Relaxed structures from a DFT study of interstitial Si at the threading edge (a-type) dislocation in SiC (P63mc)

They can include metastable forms and reference structures, such as a clean host or a free molecule. Learned potentials proposed many of the starting structures, and made any amorphous part.

The defect in the dipole's cell (C240Si241, charge -2), relaxed in r2SCAN:
481
Lattice="13.9724 -16.1839 0.0157 16.7774 16.1839 -0.0009 0 0 10.0766" pbc="T T T"
Si 7.482 -5.971 0.012
Si 10.499 -5.937 0.011
Si 5.957 -3.429 0.013
Si 3.016 -3.27 0.011
Si 8.901 -3.334 0.028
Si 11.84 -3.196 0.014
Si 14.883 -3.141 0.012
Si 18.018 -3.043 0.016
Si 9.936 -0.524 0.019
Si 12.937 -0.441 0.009
Si 15.986 -0.377 0.028
Si 7.65 2.079 0.039
Si 16.916 2.381 0.009
Si 21.188 5.179 0.008
Si 19.656 7.718 0.005
Si 21.204 10.247 0.009
Si 18.179 10.34 0.002
Si 4.819 -0.772 0.074
Si 7.125 -0.818 0.129
Si 19.119 -0.26 0.123
C 14.83 -13.957 1.889
C 13.493 -11.268 1.891
C 16.618 -11.296 1.899
C 10.432 -11.246 1.883
C 8.995 -8.595 1.884
C 12.036 -8.604 1.891
C 15.112 -8.582 1.896
C 18.235 -8.551 1.901
C 21.331 -8.529 1.902
C 7.479 -6.007 1.884
C 10.502 -5.968 1.892
C 13.525 -5.906 1.896
C 16.612 -5.841 1.897
C 19.765 -5.692 1.907
C 22.897 -5.729 1.894
C 5.955 -3.456 1.876
C 8.915 -3.375 1.899
C 3.023 -3.267 1.891
C 11.848 -3.23 1.901
C 14.871 -3.167 1.904
C 24.645 -3.08 1.895
C 17.99 -3.046 1.912
C 21.406 -2.84 1.883
C 7.32 -0.783 1.932
C 4.675 -0.677 1.918
C 10.034 -0.552 1.889
C 1.84 -0.491 1.872
C 12.943 -0.457 1.89
C 15.907 -0.395 1.905
C 26.59 -0.412 1.884
C 29.613 -0.444 1.889
C 23.593 -0.313 1.86
C 18.834 -0.152 1.929
C 4.052 2.123 1.872
C 7.503 2.056 1.915
C 10.785 2.223 1.877
C 13.874 2.302 1.885
C 25.525 2.313 1.868
C 28.524 2.256 1.882
C 16.84 2.405 1.88
C 19.752 2.517 1.857
C 22.624 2.467 1.852
C 5.811 4.816 1.886
C 8.975 4.89 1.894
C 12.103 4.98 1.888
C 15.158 5.038 1.886
C 24.197 5.021 1.874
C 18.168 5.086 1.88
C 21.187 5.112 1.88
C 22.722 7.641 1.88
C 10.467 7.68 1.886
C 13.567 7.697 1.884
C 16.619 7.706 1.884
C 19.656 7.682 1.882
C 21.201 10.217 1.882
C 18.182 10.323 1.884
C 12.065 10.383 1.88
C 15.146 10.369 1.882
C 16.825 13.027 1.884
C 13.781 13.057 1.881
Si 13.217 -14.856 2.519
Si 11.925 -12.156 2.518
Si 15.015 -12.176 2.519
Si 10.499 -9.486 2.522
Si 13.564 -9.489 2.523
Si 16.668 -9.482 2.521
Si 19.788 -9.512 2.522
Si 8.996 -6.854 2.528
Si 5.948 -6.818 2.527
Si 12.025 -6.836 2.527
Si 15.089 -6.782 2.524
Si 18.214 -6.696 2.522
Si 21.324 -6.663 2.522
Si 7.453 -4.281 2.533
Si 4.458 -4.239 2.53
Si 10.417 -4.214 2.537
Si 13.399 -4.12 2.528
Si 16.492 -4.034 2.528
Si 26.159 -4.018 2.523
Si 22.98 -3.897 2.522
Si 19.71 -3.787 2.533
Si 3.201 -1.5 2.538
Si 11.551 -1.439 2.528
Si 14.507 -1.375 2.525
Si 25 -1.309 2.509
Si 28.045 -1.35 2.52
Si 17.569 -1.246 2.526
Si 21.952 -1.026 2.494
Si 5.565 1.003 2.505
Si 9.313 1.173 2.515
Si 2.347 1.264 2.505
Si 12.433 1.32 2.516
Si 15.456 1.389 2.52
Si 26.953 1.359 2.514
Si 18.365 1.514 2.504
Si 23.987 1.453 2.499
Si 21.171 1.562 2.502
Si 4.195 3.925 2.499
Si 7.416 3.875 2.526
Si 10.589 4.018 2.508
Si 13.677 4.089 2.516
Si 25.661 4.079 2.513
Si 16.693 4.155 2.519
Si 19.692 4.241 2.518
Si 22.665 4.202 2.515
Si 8.925 6.718 2.512
Si 12.034 6.778 2.513
Si 15.102 6.806 2.518
Si 18.137 6.826 2.521
Si 21.185 6.832 2.523
Si 24.233 6.76 2.52
Si 19.673 9.412 2.525
Si 10.48 9.499 2.509
Si 13.594 9.478 2.513
Si 16.649 9.463 2.519
Si 15.273 12.14 2.514
Si 18.279 12.076 2.523
Si 17.082 14.804 2.512
Si 5.994 -1.736 2.555
Si 8.731 -1.625 2.558
C 13.237 -14.864 4.417
C 11.938 -12.166 4.414
C 15.024 -12.176 4.418
C 10.503 -9.499 4.413
C 13.569 -9.495 4.418
C 16.671 -9.479 4.423
C 19.789 -9.519 4.429
C 8.996 -6.87 4.411
C 12.024 -6.852 4.418
C 5.945 -6.83 4.407
C 15.086 -6.791 4.424
C 18.218 -6.701 4.43
C 21.329 -6.673 4.43
C 4.463 -4.255 4.399
C 7.452 -4.314 4.404
C 10.412 -4.246 4.418
C 13.382 -4.142 4.422
C 16.478 -4.051 4.432
C 23.003 -3.95 4.435
C 26.182 -4.026 4.424
C 19.737 -3.784 4.437
C 6.013 -1.776 4.373
C 8.757 -1.704 4.424
C 3.229 -1.531 4.408
C 11.532 -1.478 4.417
C 14.459 -1.405 4.421
C 28.088 -1.365 4.415
C 17.453 -1.304 4.427
C 25.05 -1.321 4.405
C 22.061 -1.247 4.397
Si 20.746 -0.05 4.389
C 5.383 1.06 4.388
C 9.418 1.198 4.392
C 2.331 1.271 4.411
C 12.422 1.308 4.419
C 26.98 1.346 4.409
C 15.413 1.375 4.422
C 23.994 1.421 4.395
C 18.293 1.578 4.423
C 21.139 1.699 4.381
C 7.405 3.84 4.411
C 4.185 3.94 4.405
C 10.588 4.02 4.41
C 13.663 4.078 4.416
C 25.667 4.061 4.408
C 16.672 4.16 4.417
C 22.674 4.204 4.395
C 19.667 4.272 4.398
C 8.921 6.708 4.414
C 12.035 6.773 4.412
C 15.098 6.803 4.412
C 18.128 6.833 4.405
C 21.182 6.83 4.401
C 24.235 6.755 4.406
C 19.674 9.405 4.403
C 10.49 9.481 4.414
C 13.602 9.473 4.41
C 16.653 9.458 4.407
C 15.294 12.13 4.406
C 18.292 12.062 4.402
C 17.119 14.785 4.406
Si 14.843 -13.965 5.04
Si 10.443 -11.256 5.04
Si 13.509 -11.275 5.039
Si 16.633 -11.303 5.033
Si 8.997 -8.596 5.044
Si 12.038 -8.61 5.043
Si 15.116 -8.588 5.04
Si 18.241 -8.572 5.039
Si 21.329 -8.558 5.038
Si 7.475 -6.01 5.049
Si 10.493 -5.974 5.049
Si 13.514 -5.915 5.045
Si 16.604 -5.85 5.045
Si 22.917 -5.773 5.041
Si 19.762 -5.721 5.039
Si 3.055 -3.272 5.037
Si 11.812 -3.242 5.046
Si 14.832 -3.174 5.045
Si 24.679 -3.09 5.04
Si 4.782 -0.668 5.006
Si 9.97 -0.565 5.049
Si 29.671 -0.453 5.047
Si 26.645 -0.425 5.037
Si 23.636 -0.337 5.029
Si 7.558 1.632 5.047
Si 4.025 2.121 5.009
Si 10.797 2.215 5.021
Si 28.548 2.245 5.039
Si 13.851 2.281 5.043
Si 25.537 2.294 5.037
Si 22.634 2.476 5.034
Si 5.836 4.764 5.016
Si 8.939 4.823 5.014
Si 12.086 4.965 5.03
Si 15.139 5.03 5.041
Si 24.204 5.023 5.038
Si 18.145 5.1 5.042
Si 21.181 5.11 5.033
Si 22.72 7.64 5.042
Si 10.464 7.65 5.026
Si 13.565 7.689 5.034
Si 16.615 7.707 5.038
Si 19.656 7.684 5.04
Si 21.209 10.223 5.044
Si 18.195 10.321 5.037
Si 12.076 10.371 5.03
Si 15.16 10.365 5.034
Si 16.862 13.021 5.033
Si 13.818 13.051 5.027
Si 5.975 -3.442 5.054
Si 8.89 -3.389 5.058
Si 17.954 -3.043 5.053
Si 21.466 -2.965 5.053
Si 7.331 -0.774 5.12
Si 1.916 -0.498 5.05
Si 12.88 -0.47 5.051
Si 15.835 -0.406 5.053
Si 18.645 -0.127 5.1
Si 16.791 2.402 5.063
Si 19.689 2.567 5.051
C 14.849 -13.962 6.934
C 13.498 -11.265 6.929
C 16.619 -11.299 6.929
C 10.437 -11.244 6.925
C 9.001 -8.58 6.924
C 12.035 -8.594 6.93
C 15.111 -8.581 6.934
C 18.234 -8.571 6.938
C 21.331 -8.546 6.939
C 7.48 -5.999 6.924
C 10.489 -5.948 6.931
C 13.516 -5.897 6.935
C 16.61 -5.847 6.942
C 19.753 -5.726 6.94
C 22.885 -5.731 6.943
C 5.941 -3.503 6.915
C 8.855 -3.35 6.93
C 3.034 -3.286 6.909
C 11.805 -3.22 6.931
C 14.849 -3.165 6.937
C 17.985 -3.068 6.948
C 24.616 -3.065 6.935
C 21.327 -2.853 6.946
C 5.098 -0.797 6.899
C 9.793 -0.554 6.943
C 2.025 -0.51 6.934
C 12.85 -0.465 6.937
C 29.683 -0.451 6.934
C 15.868 -0.404 6.941
C 26.618 -0.418 6.926
C 23.577 -0.333 6.902
C 7.583 2.049 6.943
C 4.074 2.118 6.922
C 10.802 2.23 6.926
C 13.872 2.298 6.935
C 25.523 2.305 6.92
C 28.539 2.251 6.927
C 16.852 2.367 6.947
C 22.627 2.53 6.892
C 19.741 2.567 6.911
C 5.826 4.788 6.923
C 8.987 4.888 6.916
C 12.107 4.988 6.923
C 15.162 5.034 6.929
C 24.205 5.049 6.916
C 18.161 5.109 6.921
C 21.183 5.162 6.902
C 10.467 7.681 6.923
C 13.569 7.704 6.924
C 16.617 7.72 6.921
C 19.65 7.702 6.916
C 22.723 7.665 6.918
C 21.195 10.219 6.918
C 18.184 10.331 6.917
C 12.059 10.393 6.924
C 15.151 10.381 6.921
C 16.849 13.029 6.917
C 13.788 13.063 6.917
C 6.739 -0.858 6.98
C 18.837 -0.298 6.962
Si 22.321 0.828 7.531
Si 5.848 2.898 7.541
Si 9.105 3.062 7.537
Si 7.384 5.758 7.543
Si 10.509 5.848 7.546
Si 12.019 8.59 7.55
Si 13.641 11.282 7.549
Si 15.39 13.961 7.548
Si 16.515 -13.108 7.561
Si 13.355 -13.043 7.561
Si 11.989 -10.363 7.561
Si 15.081 -10.384 7.559
Si 18.232 -10.438 7.556
Si 8.962 -10.312 7.562
Si 7.487 -7.708 7.566
Si 10.517 -7.698 7.566
Si 13.563 -7.685 7.563
Si 16.66 -7.669 7.561
Si 19.777 -7.609 7.56
Si 22.874 -7.592 7.563
Si 5.954 -5.172 7.569
Si 8.956 -5.084 7.574
Si 11.959 -4.999 7.565
Si 15.016 -4.961 7.564
Si 18.126 -4.881 7.563
Si 24.496 -4.868 7.559
Si 21.313 -4.765 7.563
Si 4.574 -2.489 7.553
Si 7.318 -2.533 7.588
Si 10.226 -2.324 7.568
Si 13.238 -2.251 7.565
Si 16.304 -2.188 7.571
Si 26.272 -2.192 7.558
Si 23.093 -2.082 7.556
Si 19.464 -2.046 7.577
Si 3.752 0.336 7.562
Si 8.042 0.307 7.608
Si 0.565 0.449 7.553
Si 11.208 0.45 7.566
Si 14.263 0.517 7.574
Si 25.183 0.544 7.555
Si 28.224 0.483 7.562
Si 17.246 0.598 7.612
Si 20.073 0.871 7.569
Si 12.27 3.191 7.557
Si 27.077 3.179 7.558
Si 15.309 3.258 7.574
Si 24.13 3.319 7.554
Si 18.244 3.378 7.572
Si 21.191 3.469 7.554
Si 13.609 5.916 7.556
Si 16.641 5.969 7.562
Si 19.66 5.988 7.561
Si 22.714 5.954 7.561
Si 21.189 8.513 7.562
Si 15.1 8.609 7.555
Si 18.145 8.59 7.558
Si 19.73 11.161 7.559
Si 16.709 11.262 7.553
Si 18.428 13.904 7.554
C 8.951 -10.309 9.444
C 7.489 -7.698 9.447
C 5.958 -5.15 9.446
C 4.523 -2.483 9.438
C 3.562 0.37 9.435
C 11.333 0.476 9.449
C 25.063 0.557 9.442
C 22.047 0.836 9.429
C 20.402 0.862 9.449
C 27.042 3.19 9.442
C 24.101 3.32 9.425
C 18.295 3.38 9.438
C 21.202 3.511 9.419
C 16.659 5.973 9.447
C 19.666 6.003 9.441
C 22.718 5.968 9.438
C 21.194 8.521 9.445
C 12.021 8.604 9.448
C 15.1 8.617 9.448
C 18.142 8.596 9.446
C 19.714 11.164 9.449
C 13.623 11.292 9.446
C 16.691 11.271 9.448
C 18.376 13.915 9.446
C 15.341 13.969 9.444
C 14.44 -15.721 9.454
C 16.474 -13.091 9.461
C 13.316 -13.032 9.454
C 11.974 -10.356 9.452
C 15.065 -10.374 9.46
C 18.223 -10.426 9.465
C 10.52 -7.696 9.454
C 13.564 -7.676 9.459
C 16.662 -7.659 9.464
C 19.775 -7.589 9.469
C 22.876 -7.576 9.467
C 8.979 -5.084 9.457
C 11.98 -4.988 9.461
C 15.036 -4.947 9.463
C 18.141 -4.867 9.467
C 24.484 -4.856 9.46
C 21.315 -4.756 9.47
C 7.403 -2.526 9.458
C 10.294 -2.308 9.46
C 13.3 -2.236 9.463
C 16.37 -2.175 9.472
C 26.223 -2.183 9.459
C 19.561 -2.055 9.495
C 23.047 -2.079 9.457
C 8.295 0.365 9.463
C 14.368 0.537 9.46
C 28.142 0.494 9.451
C 17.41 0.622 9.477
C 5.832 2.881 9.454
C 9.153 3.103 9.456
C 12.317 3.214 9.452
C 15.356 3.278 9.453
C 7.385 5.778 9.454
C 10.528 5.873 9.452
C 13.628 5.931 9.45
Si 14.815 -13.955 10.077
Si 13.483 -11.258 10.078
Si 16.607 -11.297 10.079
Si 10.422 -11.232 10.076
Si 8.995 -8.569 10.082
Si 12.032 -8.585 10.081
Si 15.108 -8.574 10.079
Si 18.231 -8.569 10.079
Si 21.33 -8.543 10.081
Si 13.525 -5.881 10.083
Si 16.617 -5.833 10.079
Si 19.75 -5.727 10.082
Si 22.884 -5.73 10.073
Si 24.592 -3.053 10.074
Si 21.317 -2.885 10.063
Si 1.918 -0.491 10.067
Si 26.532 -0.402 10.075
Si 29.614 -0.437 10.08
Si 23.399 -0.291 10.066
Si 4.036 2.115 10.069
Si 10.843 2.242 10.071
Si 13.921 2.312 10.079
Si 25.481 2.321 10.066
Si 28.5 2.262 10.074
Si 19.814 2.547 10.071
Si 22.576 2.52 10.059
Si 5.826 4.784 10.065
Si 9.004 4.902 10.074
Si 12.125 4.995 10.072
Si 15.182 5.044 10.078
Si 18.186 5.109 10.081
Si 24.189 5.051 10.074
Si 10.473 7.686 10.066
Si 13.572 7.71 10.071
Si 16.623 7.723 10.077
Si 22.727 7.68 10.081
Si 12.053 10.401 10.064
Si 15.143 10.388 10.071
Si 16.823 13.044 10.075
Si 13.761 13.075 10.067

The defect in the dipole's cell (C240Si241), relaxed in r2SCAN:
481
Lattice="13.9724 -16.1839 0.0157 16.7774 16.1839 -0.0009 0 0 10.0766" pbc="T T T"
Si 14.845 -13.96 0.015
Si 13.507 -11.258 0.013
Si 10.451 -11.219 0.014
Si 9.005 -8.566 0.01
Si 12.043 -8.58 0.01
Si 7.476 -5.978 0.008
Si 10.493 -5.931 0.009
Si 2.997 -3.284 0.009
Si 8.883 -3.324 0.012
Si 11.826 -3.194 0.009
Si 24.553 -3.018 0.023
Si 9.926 -0.513 0.005
Si 26.535 -0.38 0.037
Si 29.617 -0.435 0.02
Si 4.072 2.106 0.016
Si 7.66 2.109 0.024
Si 25.519 2.344 0.02
Si 28.532 2.27 0.016
Si 24.211 5.06 0.011
Si 21.2 5.172 0.011
Si 22.73 7.673 0.006
Si 21.194 10.232 0.004
Si 18.166 10.329 0.003
Si 16.805 13.04 0.005
Si 13.739 13.088 0.006
Si 4.79 -0.784 0.083
Si 7.089 -0.796 0.11
Si 23.372 -0.267 0.127
C 5.94 -3.487 1.85
C 14.884 -13.968 1.904
C 13.523 -11.271 1.902
C 16.649 -11.32 1.909
C 10.47 -11.221 1.895
C 9.006 -8.587 1.888
C 12.046 -8.593 1.896
C 15.115 -8.598 1.901
C 18.226 -8.577 1.903
C 21.328 -8.518 1.909
C 7.473 -6.014 1.88
C 10.488 -5.952 1.89
C 13.51 -5.905 1.896
C 16.581 -5.871 1.896
C 19.708 -5.748 1.898
C 22.841 -5.658 1.913
C 3.008 -3.285 1.89
C 8.876 -3.346 1.889
C 11.818 -3.216 1.897
C 14.833 -3.174 1.896
C 17.917 -3.105 1.898
C 24.584 -3.021 1.919
C 21.145 -2.829 1.887
C 4.657 -0.703 1.929
C 7.247 -0.736 1.946
C 1.844 -0.501 1.878
C 10.001 -0.529 1.884
C 12.931 -0.454 1.887
C 15.918 -0.414 1.885
C 26.618 -0.39 1.915
C 29.629 -0.44 1.903
C 18.891 -0.313 1.861
C 23.651 -0.173 1.935
C 4.145 2.083 1.9
C 7.537 2.069 1.907
C 10.791 2.23 1.893
C 13.891 2.294 1.883
C 16.887 2.341 1.869
C 28.572 2.267 1.899
C 25.589 2.374 1.89
C 19.786 2.476 1.856
C 22.662 2.494 1.865
C 5.836 4.82 1.893
C 8.988 4.907 1.901
C 12.111 4.99 1.892
C 15.178 5.014 1.883
C 24.223 5.037 1.885
C 18.185 5.058 1.875
C 21.196 5.103 1.882
C 22.723 7.635 1.882
C 10.456 7.715 1.895
C 13.565 7.701 1.888
C 16.619 7.692 1.883
C 19.652 7.667 1.88
C 21.19 10.198 1.877
C 18.169 10.31 1.885
C 12.038 10.413 1.89
C 15.132 10.368 1.888
C 16.811 13.021 1.892
C 13.757 13.068 1.897
Si 13.255 -14.858 2.532
Si 15.043 -12.187 2.527
Si 11.954 -12.148 2.531
Si 10.516 -9.473 2.53
Si 13.57 -9.494 2.529
Si 16.671 -9.506 2.527
Si 19.791 -9.503 2.525
Si 8.993 -6.855 2.527
Si 5.939 -6.831 2.525
Si 12.015 -6.83 2.528
Si 15.067 -6.803 2.526
Si 18.176 -6.739 2.525
Si 21.297 -6.647 2.527
Si 4.434 -4.268 2.518
Si 7.437 -4.298 2.52
Si 10.39 -4.2 2.526
Si 13.367 -4.123 2.526
Si 16.43 -4.075 2.523
Si 26.104 -3.975 2.537
Si 19.593 -3.906 2.524
Si 22.863 -3.757 2.539
Si 5.949 -1.793 2.515
Si 8.692 -1.595 2.527
Si 3.182 -1.526 2.535
Si 11.532 -1.43 2.522
Si 14.496 -1.385 2.519
Si 17.512 -1.331 2.511
Si 28.048 -1.337 2.535
Si 24.953 -1.226 2.531
Si 20.558 -1.008 2.491
Si 5.784 0.929 2.464
Si 2.407 1.244 2.507
Si 9.303 1.203 2.506
Si 12.442 1.325 2.513
Si 15.475 1.367 2.513
Si 26.991 1.381 2.531
Si 18.43 1.457 2.499
Si 24.06 1.5 2.513
Si 21.238 1.558 2.511
Si 4.234 3.904 2.501
Si 7.439 3.904 2.501
Si 10.603 4.035 2.51
Si 13.691 4.087 2.513
Si 16.723 4.117 2.511
Si 25.703 4.113 2.528
Si 19.712 4.211 2.516
Si 22.691 4.219 2.523
Si 8.926 6.749 2.514
Si 12.028 6.801 2.516
Si 15.104 6.795 2.517
Si 18.138 6.803 2.518
Si 21.183 6.822 2.524
Si 24.244 6.768 2.526
Si 19.657 9.392 2.523
Si 13.571 9.493 2.518
Si 16.633 9.451 2.52
Si 10.443 9.56 2.515
Si 15.246 12.141 2.522
Si 18.256 12.06 2.524
Si 17.08 14.797 2.521
C 5.939 -1.881 4.331
C 13.305 -14.864 4.433
C 11.974 -12.156 4.427
C 15.057 -12.192 4.427
C 10.523 -9.475 4.42
C 13.573 -9.502 4.424
C 16.67 -9.514 4.429
C 19.791 -9.518 4.434
C 8.994 -6.862 4.409
C 5.935 -6.838 4.405
C 12.01 -6.842 4.418
C 15.056 -6.814 4.425
C 18.164 -6.764 4.432
C 21.292 -6.665 4.435
C 4.428 -4.296 4.391
C 7.437 -4.328 4.394
C 10.383 -4.226 4.407
C 13.341 -4.141 4.418
C 16.401 -4.091 4.425
C 19.564 -3.972 4.438
C 26.121 -3.986 4.439
C 22.834 -3.758 4.443
C 8.714 -1.671 4.405
C 3.223 -1.549 4.409
C 11.488 -1.457 4.416
C 14.441 -1.41 4.414
C 28.105 -1.355 4.432
C 17.447 -1.35 4.406
C 20.421 -1.254 4.396
C 25.068 -1.271 4.433
Si 21.712 -0.043 4.436
C 5.715 1.027 4.417
C 2.443 1.247 4.42
C 9.272 1.195 4.423
C 12.392 1.312 4.417
C 15.431 1.348 4.411
C 18.415 1.421 4.398
C 27.046 1.374 4.432
C 24.134 1.579 4.428
C 21.272 1.693 4.394
C 4.236 3.912 4.412
C 7.427 3.879 4.415
C 10.587 4.02 4.414
C 13.669 4.071 4.413
C 16.709 4.094 4.408
C 25.725 4.125 4.424
C 19.699 4.21 4.398
C 22.712 4.259 4.402
C 8.919 6.73 4.418
C 12.018 6.79 4.416
C 15.097 6.781 4.412
C 18.129 6.795 4.404
C 21.178 6.822 4.403
C 24.25 6.78 4.41
C 16.636 9.443 4.409
C 19.652 9.382 4.401
C 13.574 9.484 4.417
C 10.437 9.551 4.421
C 18.272 12.049 4.404
C 15.269 12.13 4.415
C 17.131 14.779 4.416
Si 13.534 -11.28 5.049
Si 16.65 -11.329 5.043
Si 9.01 -8.587 5.048
Si 12.047 -8.601 5.049
Si 15.111 -8.608 5.046
Si 18.218 -8.596 5.046
Si 21.326 -8.536 5.046
Si 7.469 -6.03 5.045
Si 10.481 -5.967 5.046
Si 13.495 -5.918 5.045
Si 16.564 -5.885 5.046
Si 19.686 -5.791 5.045
Si 22.843 -5.682 5.045
Si 8.864 -3.403 5.05
Si 3.033 -3.301 5.038
Si 11.786 -3.234 5.043
Si 14.792 -3.188 5.041
Si 17.876 -3.119 5.041
Si 4.769 -0.728 5.006
Si 12.867 -0.472 5.046
Si 15.852 -0.435 5.038
Si 18.835 -0.341 5.031
Si 7.523 2.029 5.038
Si 4.14 2.095 5.025
Si 10.762 2.219 5.038
Si 13.857 2.276 5.038
Si 16.867 2.315 5.038
Si 19.77 2.481 5.039
Si 5.832 4.807 5.031
Si 8.978 4.881 5.027
Si 12.097 4.976 5.033
Si 15.166 4.999 5.035
Si 18.173 5.053 5.037
Si 21.195 5.102 5.036
Si 24.244 5.056 5.049
Si 22.72 7.631 5.044
Si 10.452 7.699 5.032
Si 13.561 7.693 5.036
Si 16.616 7.686 5.037
Si 19.648 7.661 5.04
Si 21.185 10.185 5.043
Si 18.176 10.304 5.039
Si 12.045 10.408 5.038
Si 15.142 10.363 5.039
Si 16.843 13.013 5.04
Si 13.791 13.067 5.039
Si 14.912 -13.975 5.053
Si 10.486 -11.224 5.054
Si 5.935 -3.53 5.05
Si 21.078 -2.957 5.055
Si 24.612 -3.01 5.06
Si 7.221 -0.978 5.087
Si 1.921 -0.513 5.062
Si 9.934 -0.55 5.066
Si 29.688 -0.451 5.062
Si 26.682 -0.393 5.062
Si 23.833 -0.127 5.104
Si 28.608 2.255 5.057
Si 25.641 2.379 5.071
Si 22.725 2.559 5.058
C 14.896 -13.966 6.947
C 13.526 -11.265 6.939
C 16.644 -11.312 6.938
C 10.471 -11.226 6.939
C 9.012 -8.57 6.928
C 12.046 -8.587 6.935
C 15.115 -8.591 6.939
C 18.23 -8.583 6.945
C 21.331 -8.534 6.945
C 7.476 -5.999 6.92
C 10.483 -5.939 6.927
C 13.504 -5.898 6.934
C 16.586 -5.863 6.941
C 19.721 -5.751 6.947
C 22.854 -5.693 6.946
C 5.939 -3.504 6.911
C 3.029 -3.292 6.907
C 8.85 -3.342 6.916
C 11.789 -3.213 6.927
C 14.822 -3.172 6.931
C 17.944 -3.092 6.936
C 21.227 -2.845 6.948
C 5.12 -0.791 6.879
C 6.755 -0.807 6.894
C 2.046 -0.515 6.943
C 9.787 -0.538 6.944
C 12.846 -0.463 6.932
C 15.88 -0.424 6.925
C 29.706 -0.447 6.948
C 18.899 -0.337 6.903
C 4.131 2.11 6.928
C 7.595 2.098 6.935
C 10.802 2.238 6.933
C 13.885 2.29 6.928
C 16.891 2.332 6.923
C 28.585 2.263 6.946
C 19.782 2.535 6.898
C 22.675 2.557 6.915
C 5.842 4.802 6.933
C 9.002 4.914 6.923
C 12.116 4.994 6.925
C 15.179 5.017 6.923
C 18.178 5.083 6.916
C 24.232 5.067 6.927
C 21.196 5.157 6.905
C 10.463 7.708 6.928
C 13.567 7.706 6.927
C 16.618 7.707 6.921
C 19.648 7.692 6.915
C 22.726 7.664 6.919
C 21.188 10.211 6.916
C 18.175 10.323 6.918
C 12.041 10.414 6.933
C 15.14 10.38 6.927
C 16.842 13.026 6.923
C 13.775 13.074 6.929
C 24.586 -3.036 6.954
C 26.65 -0.396 6.951
C 23.651 -0.291 6.967
C 25.581 2.339 6.953
Si 4.564 -2.501 7.549
Si 20.13 0.838 7.535
Si 16.545 -13.112 7.573
Si 13.392 -13.041 7.575
Si 12.015 -10.355 7.572
Si 15.098 -10.391 7.568
Si 18.237 -10.433 7.568
Si 8.988 -10.302 7.573
Si 7.49 -7.713 7.567
Si 10.525 -7.694 7.568
Si 13.568 -7.687 7.567
Si 16.654 -7.68 7.566
Si 19.765 -7.613 7.568
Si 22.867 -7.559 7.568
Si 5.946 -5.188 7.566
Si 8.95 -5.089 7.569
Si 11.952 -4.998 7.564
Si 15 -4.969 7.563
Si 18.099 -4.901 7.56
Si 21.273 -4.755 7.567
Si 24.474 -4.837 7.571
Si 7.322 -2.539 7.57
Si 10.223 -2.321 7.566
Si 13.227 -2.253 7.561
Si 16.286 -2.208 7.558
Si 26.262 -2.167 7.58
Si 19.442 -2.082 7.559
Si 23.076 -2.041 7.58
Si 3.76 0.338 7.571
Si 8.074 0.34 7.586
Si 0.581 0.448 7.567
Si 11.219 0.459 7.568
Si 14.278 0.507 7.561
Si 28.251 0.497 7.584
Si 17.291 0.563 7.556
Si 25.239 0.58 7.619
Si 22.383 0.857 7.574
Si 5.855 2.93 7.57
Si 9.135 3.103 7.557
Si 12.288 3.199 7.557
Si 15.34 3.238 7.556
Si 27.125 3.199 7.585
Si 18.281 3.348 7.556
Si 24.176 3.341 7.58
Si 21.22 3.464 7.558
Si 7.396 5.786 7.553
Si 10.525 5.88 7.553
Si 13.626 5.917 7.555
Si 16.659 5.952 7.557
Si 19.671 5.975 7.561
Si 22.729 5.951 7.566
Si 21.188 8.5 7.562
Si 12.02 8.612 7.556
Si 15.101 8.607 7.558
Si 18.143 8.579 7.559
Si 19.719 11.147 7.559
Si 13.628 11.293 7.558
Si 16.698 11.257 7.558
Si 18.418 13.896 7.559
Si 15.382 13.965 7.56
C 7.493 -7.699 9.447
C 5.951 -5.157 9.437
C 4.508 -2.486 9.43
C 7.38 -2.499 9.44
C 3.569 0.369 9.437
C 8.269 0.381 9.444
C 0.48 0.463 9.448
C 11.326 0.483 9.45
C 17.421 0.583 9.442
C 20.413 0.842 9.432
C 15.381 3.257 9.443
C 24.132 3.336 9.445
C 18.319 3.355 9.427
C 21.218 3.505 9.424
C 16.673 5.959 9.443
C 19.675 5.991 9.439
C 22.731 5.965 9.443
C 21.194 8.511 9.443
C 18.142 8.587 9.446
C 19.707 11.154 9.448
C 16.518 -13.102 9.475
C 13.356 -13.029 9.468
C 15.091 -10.382 9.469
C 18.24 -10.432 9.473
C 8.975 -10.3 9.453
C 12.004 -10.347 9.462
C 10.528 -7.686 9.456
C 13.573 -7.675 9.463
C 16.661 -7.671 9.466
C 19.767 -7.6 9.471
C 22.869 -7.549 9.476
C 8.968 -5.071 9.453
C 11.971 -4.981 9.46
C 15.022 -4.953 9.461
C 18.114 -4.887 9.462
C 24.461 -4.831 9.474
C 21.274 -4.75 9.474
C 10.276 -2.296 9.455
C 13.28 -2.235 9.457
C 16.34 -2.193 9.459
C 26.204 -2.163 9.48
C 19.496 -2.078 9.46
C 22.989 -2.056 9.498
C 14.369 0.527 9.451
C 28.161 0.507 9.471
C 25.085 0.591 9.485
C 22.058 0.847 9.453
C 5.861 2.891 9.468
C 9.168 3.12 9.464
C 12.328 3.216 9.455
C 27.085 3.21 9.462
C 7.398 5.79 9.46
C 10.538 5.893 9.459
C 13.642 5.929 9.451
C 12.021 8.62 9.455
C 15.102 8.615 9.45
C 13.612 11.302 9.455
C 16.683 11.267 9.452
C 18.367 13.909 9.45
C 15.332 13.973 9.456
Si 16.629 -11.306 10.089
Si 15.114 -8.583 10.085
Si 18.231 -8.577 10.083
Si 21.331 -8.524 10.086
Si 13.517 -5.885 10.083
Si 16.598 -5.851 10.079
Si 19.723 -5.744 10.076
Si 22.858 -5.692 10.089
Si 5.939 -3.441 10.066
Si 14.859 -3.152 10.081
Si 17.975 -3.074 10.076
Si 21.239 -2.877 10.068
Si 1.911 -0.501 10.074
Si 12.936 -0.443 10.079
Si 15.982 -0.4 10.076
Si 19.087 -0.29 10.069
Si 10.856 2.253 10.078
Si 13.939 2.305 10.073
Si 16.945 2.353 10.065
Si 19.842 2.525 10.062
Si 22.605 2.532 10.078
Si 5.843 4.801 10.071
Si 9.019 4.928 10.077
Si 12.138 5.007 10.075
Si 15.2 5.031 10.072
Si 18.202 5.089 10.074
Si 10.472 7.717 10.073
Si 13.574 7.717 10.074
Si 16.624 7.713 10.076
Si 19.654 7.705 10.08
Si 12.035 10.425 10.073
Si 15.13 10.389 10.077
